Computed values

formula; symmetry; method; volume per atom [A^3/atom]
Y2ZrN3; P-3m1; r²SCAN; 13.6